DFT results

the intermediate in the aqueous oxidation of the In-P bond of In(OH)2(H2O)-PH2 (a cluster model of InP) by H2O2, 6 further explicit waters, etchant at 1 mol/L, multistep oxidation; at this point: with the bond whole and a new group other than water on the metal / ωB97M-V/SMD//B3LYP-D4 / Wiberg bond index of the In–P bond to the leaving group 0.85 / q_IAO(central In) 1.30 e / IAO partial charge of the leaving phosphorus atom -0.31 e
reaction Rh(cod)(Cp)* + O* → Rh(cod)* + cyclo[CH(O)CHCHCHCH]* on Rh(211) precovered with 7.9 O per nm², 1.78 nm² cell, cod: 1,5-cyclooctadiene / RPBE//rev-vdW-DF2 (remark: the surface itself rearranges; the layer rearranges into a higher form than its reference, and a lower one may exist; an adsorbate's ring lies on the surface, and has nearly left its metal; the barrier may be too high, as the path starts above the reactants' lowest state; the barrier may be too low, as DFT didn't follow the whole path; DFT didn't follow the whole path) / activation barrier with respect to the separately adsorbed reactants 0.99 eV
2H-aluminium nitride, (B_Al + Ge_Al) complex, charge 0, spin 1/2, about C1 symmetry, nucleus: Al with 4 N at 1.88 to 1.89 Å, 3.18 Å from the atom with the most spin / DD-PBE0 on HSE06 geometries (remark: this charge is never the stable one) / ²⁷Al nuclear quadrupole coupling constant (NQCC) 1.56 MHz / Voronoi spin population of the atom 0.009 electrons
gallium zinc oxide (amorphous, 2 Ga per 1 Zn), Ga atom (with a share of the trapped electrons; neighbours O at 1.87, 1.91 and 1.91 Å; nearest metal Ga at 2.52 Å; 2.47 Å from the defect) at interstitial H (charge -1; as a hydroxyl; nearest metals Zn at 2.3 Å, Ga at 2.5 Å, Ga at 3.1 Å, Zn at 3.4 Å and Ga at 3.4 Å) / HSE06 ΔSCF on r2SCAN geometries (remark: not checked against measurements; a learned potential made the glass; metals trap two of the electrons; without the cell's charged background, about 0.2 eV higher per unit of positive charge) / XPS chemical shift ΔEb of the Ga 2p level relative to its mean in the defect-free film -0.69 eV
freestanding Hf0.5Zr0.5O2 membrane with (110) faces and 8 cation layers, derived from the monoclinic P21/c polymorph, alternating Hf/Zr layers, coverage of 3 HF per 38 Å² surface cell on each side / r2SCAN+rVV10 (remark: not checked against measurements; sensitive to the arrangement of H) / (d_7,8 − d_bulk)/d_bulk for cation planes numbered from the face with higher E_vac 4.2 %
hydroxylated m-HfO2(001) with 7.6 bridging OH/nm², band of the O-H stretch of hydrogen-bonded OH bonded to two Hf (the 2nd highest in wavenumber of 3 such; one mode per cell) at the reacting site before the step O-H* + (O)2HfCl2* → (O)3HfCl* + HCl (earlier: HfCl4 binds at O-H and loses Cl as HCl, then the grafted group loses Cl as HCl to another O-H; one surface proton had also moved), computational cell 1.1 nm² in area / r2SCAN+rVV10 / bond length averaged over the stretching bonds 0.986 Å / Cartesian IFC between the bonded atoms in the bond direction 38.2 eV/Å² / d(H···O) 1.88 Å
β-Si3N4(0001) with 6.0 F and 6.0 NH per nm², etch step (*N)SiF3 + HF(g) + H2O(g) → *NH + H2O(g) + SiF4(g) (HF breaking the last Si-N back bond, with H2O as the proton's relay; once the site has reacted with 2 HF), 1.50 nm² cell / HSE06-D3(BJ)//r2SCAN+rVV10 with a ωB97M-V cluster correction (remark: not checked against measurements) / co-adsorption energy of the two reactant molecules (negative if bound) -0.94 eV / E(separated products) − E(separated reactants) -0.75 eV / E(adsorbed products) − E(separated reactants) -1.49 eV / energy cost of releasing both volatile products from the surface into the gas phase 0.74 eV
body-centered cubic columbium, vanadium–vacancy pair moving on the Nb sublattice, path: the lowest for long-range travel / r2SCAN (remark: an unconfirmed saddle; the same calculation in PBEsol missed its lab check) / lowest principal value of the elastic dipole difference, saddle point minus orientation-averaged ground state (positive = expansive) -4.0 eV / second-largest eigenvalue of the migration dipole tensor P_sad − ⟨Pgs⟩, ground state averaged over its orientations, positive sign for dilation 4.7 eV / highest principal value of the activation elastic dipole tensor (saddle point minus orientation-averaged ground state, positive for expansion) 4.7 eV